[r²SCAN] YSiO (space group R-3m, No. 166), neutral Si vacancy (V_Si), pure-element reservoirs, 24-atom supercell (remark: doubtful): formation energy = 2.10 eV
[PBEsol] Zn5SSe3Te (space group Cm), neutral Te interstitial, 30-atom cell, from the pure elements: formation energy = 2.67 eV
[r²SCAN-L] AlS (space group Fm-3m, No. 225): calculated band gap = 0.00 eV
[r²SCAN] NiCu2Zn3 (space group P-3m1, No. 164), (10-10) slab, slab thickness = 7.1 Å: density of states within about 0.2 eV of the Fermi level = 0.405 states/eV per atom
[PBEsol] Gd2O3, (0001)-oriented film, about 12 Å thick, with sulfur in place of the outermost oxygen: calculated band gap = 1.68 eV
[HSE06] α-Sn (space group Fd-3m), Ru substituting for Sn, 1 in 32: density of states within about 0.4 eV of the Fermi level = 0.096 states/eV per atom
[r²SCAN+rVV10] NiZn2Al6 (space group P-62m, No. 189), (10-10) slab, slab thickness = 6.0 Å: density of states within about 0.2 eV of the Fermi level = 0.361 states/eV per atom
[r²SCAN] PtNiAl2 (space group Fm-3m, No. 225), (110) slab, slab thickness = 10.5 Å: surface energy = 1.42 J/m²